At the r2SCAN+U level, Sr4CoHfO8 [Cmmm] shows an energy of formation of -2.91 eV per atom.
At the r2SCAN+rVV10 level, C14H20N2NaO2P [Cc, #9] shows an energy of formation of -0.20 eV per atom.
According to r2SCAN, Al4 Ca1 O11 Si2 [Cc, #9] has an energy of formation of -3.19 eV per atom.
At the r2SCAN+U level, Cl2 Cu3 F6 Ti1 [P-1, #2] shows an energy of formation of -2.16 eV per atom.
At the r2SCAN+rVV10 level, Ba4 Li1 Pa3 S12 [Im-3m, #229] shows an energy of formation of -2.05 eV per atom.
At the r2SCAN level, Cu6 Mn1 Pt2 [C2/m, #12] shows an energy of formation of -0.20 eV per atom.
At the r2SCAN level, Fe1 Pt2 Zr6 [Amm2, #38] shows an energy of formation of -0.51 eV per atom.
According to r2SCAN, La2Ni4InSi3 [P-4m2] has an energy of formation of -0.66 eV per atom.
At the r2SCAN level, Ce1 Rh1 Zn1 [Pnma, #62] shows an energy of formation of -0.71 eV per atom.
At the r2SCAN level, La2 Si3 Zn1 [Fmmm, #69] shows an energy of formation of -0.76 eV per atom.
According to r2SCAN, Au1 Si1 Th1 [P-6m2, #187] has an energy of formation of -0.85 eV per atom.
According to r2SCAN+rVV10, LaBiIn2Te4 [P2/m] has an energy of formation of -0.73 eV per atom.
According to r2SCAN+rVV10, C13H9N5O5Zn [C2/c, #15] has an energy of formation of -0.22 eV per atom.
At the r2SCAN level, Au1 Ga1 V6 [C2/m, #12] shows an energy of formation of -0.10 eV per atom.
At the r2SCAN+U level, Cu4 O10 Se3 [P-1, #2] shows an energy of formation of -0.88 eV per atom.
According to r2SCAN, Cs1 F5 O4 U2 [Cmcm, #63] has an energy of formation of -3.48 eV per atom.